Calculated properties

crystal	space group	functional	formation energy [eV/atom]
tetragonal Hf2Pt9Ge	P4/mmm	DFT (r2SCAN)	-0.84
monoclinic Bi2ZnPtO6	P2_1/c	DFT (r2SCAN)	-1.15
orthorhombic ScZrSe2	Imm2	DFT (r2SCAN)	-1.61
cubic Li2AuGe	F-43m	DFT (r2SCAN)	-0.50
orthorhombic KCuThSe2S	Cmcm	r2SCAN+rVV10	-1.58
trigonal Y3As2S	P-3m1	DFT (r2SCAN)	-2.00
orthorhombic Cs2MgTe2	Ibam	r2SCAN+rVV10	-1.29
C6H6AgClO4	Cmcm	r2SCAN+rVV10	-0.06